A substitutional calcium impurity at the carbon site in 4H-silicon carbide (site 2b, first coordination shell 4 × Si, average site–Si distance 1.88 Å) was studied in HSE06 hybrid DFT, where its distance from the Ca atom to its nearest neighbour, C (charge -2) equals 2.49 Å and its displacement of the Ca atom from the lattice site (charge -2) equals 0.85 Å.